Calculated properties

| formula | system | theory | remark | fraction of sites with thermodynamically stable charge state +2 [%] |
|---|---|---|---|---|
| missing oxygen atom in amorphous Ga-Zn oxide with an Ga-to-Zn atomic ratio of 1:1 | 32 sampled electron trap sites, EF at the CBM | HISS | a learned potential made the glass; not checked against measurements | 12 |